DFT results

Crystal  Space group  Case  Theory  Remark  Result
YScV2Si4S4  I4mm  +1.6% biaxial strain in the (001) plane  RPBE  -  average DOS within approximately ±0.4 eV of the Fermi level 0.467 states/eV per atom
ordered MoS1.25Se0.75  Pm  -  GFN1-xTB (tight binding)  doubtful: it relaxed to a cell whose proportions differ from the given one's by over 8%  volume per atom 18.8 Å^3/atom
GaTa  P4/mmm  -  LDA  -  average DOS within approximately ±0.2 eV of the Fermi level 0.431 states/eV per atom; Fermi-surface average of v_F 6.453 10⁵ m/s
ordered AlTe0.5Se0.5  R3m  -  PET-OMAD-S+D3(BJ) (machine-learned potential)  -  volume per atom 26.0 Å^3/atom
CaO6PbZr2  P4mm  -  GGA-PBEsol  -  calculated density 6.142 g/cm³; mean nearest-neighbor separation 2.109 Å; lattice constant a 4.074 Å; lattice parameter c 8.561 Å; shortest interatomic distance involving Pb 2.544 Å
Br2Cs3I  P-6m2  -  LDA  -  conduction-band effective mass 0.33 mₑ
Cd3Nb  Pm-3m  -  MACE-MPA-0 (machine-learned potential)  -  longitudinal sound velocity v_l (polycrystalline) 4.356 km/s; speed of sound (shear waves, polycrystal) 2.412 km/s; θ_D from elastic constants 297.0 K
Ba2O6ScTa  P4/mmm  -  SevenNet-l3i5 (machine-learned potential)  -  K_0 141 GPa
BaBiNaO6Zr  F-43m  (001) biaxial strain, ε = -0.5%  HSE06@PBE  -  computed energy band gap 3.24 eV
CaCrO4  I41/amd  -1.5% biaxial strain in the (001) plane  mBJ  -  computed E_g (direct) 2.892 eV
Ca2TiSnO6  P4/mmm  -  PET-OMat-S (machine-learned potential)  -  volume per atom 12.6 Å^3/atom
KLaO6Ti2  Amm2  (001) biaxial strain, ε = +1%  RPBE  -  volume per atom 13.0 Å^3/atom
ordered Sn0.25Si0.75  Pm  -  GGA-PBEsol  -  calculated density 3.626 g/cm³; mean nearest-neighbor separation 2.394 Å; lattice constant a 6.980 Å; b-axis lattice constant 4.033 Å; lattice parameter c 9.907 Å; ∠(a, c) of the conventional cell 90.14 °
Y3Si2F  P-4m2  -  r²SCAN  -  average DOS within approximately ±0.2 eV of the Fermi level 0.622 states/eV per atom
CrSi2  Fm-3m  -  GGA-PBE  -  lowest zone-center optical phonon frequency (negative if imaginary) 254.8 cm^-1
Au2PdSn  Fm-3m  -  GGA-PBEsol  -  lattice constant a 6.540 Å; calculated density 14.70 g/cm³; mean nearest-neighbor separation 2.832 Å
WMoN2  Pmm2  -  GGA-PBE  -  volume per atom 10.3 Å^3/atom
Cu2NiSn  Amm2  (001) biaxial strain, ε = +1%  GGA-PBEsol  -  longest center-to-vertex distance in the Cu coordination polyhedron 2.964 Å; strain along the (001) plane normal -1.090 %
Cl8CuLi6  Fm-3m  -  GGA-PBE  -  magnetization M 0.07 μ_B/atom
Cu2NiAl  Fm-3m  on the lattice of Cu2NiSn  GGA-PBEsol  -  mean nearest-neighbor separation 2.590 Å; average nearest-neighbor distance at the 8-coordinate Al site 2.590 Å
HfZrGe2O8  I-4  +3% biaxial strain in the (001) plane, other dimensions held  HSE06@PBE  -  computed E_g (direct) 5.404 eV
Al2Co2Cu  R3m  -  PET-OMat-S (machine-learned potential)  -  G_VRH 55.88 GPa; VRH-averaged elastic modulus E 146.3 GPa; elastic modulus C11 191.1 GPa; elastic modulus C12 100.8 GPa; elastic modulus C13 80.14 GPa; elastic modulus C33 247.8 GPa
ordered Ge0.1Si0.9  R3m  (0001) biaxial strain, ε_∥ = +3%, ε_⊥ = 0  Tersoff (force field)  -  strain energy 25.30 meV atom⁻¹; mean in-plane stress (negative in compression) 6.256 GPa
TmVO4  I41/amd  -2% uniaxial strain along [110]  GGA-PBE  -  magnetization M 0.33 μ_B/atom